Computed values

URuAl5 [P4/mmm, No. 123] by HSEsol (remark: not the ground state) => computed band gap Eg 0.00 eV